| crystal | space group | case | method | ωE (stiffest axis, all other atoms clamped) [cm⁻¹] | ν̃_E (intermediate-stiffness axis, all other atoms fixed) [cm⁻¹] | lowest principal Einstein frequency of the atom with the rest of the lattice held fixed [cm⁻¹] |
|---|---|---|---|---|---|---|
| alpha-quartz SiO2 | - | C–Ga complex (CO–GaSi), charge -1, C1 symmetry, atom: the defect's C, with 1 Si and 1 Ga as neighbours | r²SCAN | 955 | 443 | 278 |
| 4H-SiC | P6_3mc | C–C complex (C_Si–C_i), 4H polytype, charge +2, Cs symmetry, atom: the other of the defect's two C, with 3 C as neighbours | r²SCAN | 1120 | 920 | 688 |